Computed values

formula, functional, remark, Allen-Feldman thermal conductivity (100 K) [W/(m K)], Allen-Feldman thermal conductivity (150 K) [W/(m K)], Allen-Feldman thermal conductivity (200 K) [W/(m K)], Allen-Feldman thermal conductivity (250 K) [W/(m K)], Allen-Feldman thermal conductivity (400 K) [W/(m K)], Allen-Feldman thermal conductivity (500 K) [W/(m K)]
a-SiO₁.₁₀₆N₀.₅₉₆, r²SCAN+rVV10, a learned potential made the glass; this method failed its lab check; its conductivities tend to be low, 0.430, 0.650, 0.812, 0.934, 1.16, 1.24